When Re diffusion along the Σ3 (112)[1-10] symmetric tilt grain boundary in bcc Mo is calculated with DFT (PBEsol) (remark: the same calculation in r2SCAN missed its lab check), the Re–V pair migration energy along [11̄0] (Mo sites) is 1.54 eV and the Re–V pair migration energy along [111̄] (Mo sites) is 1.35 eV.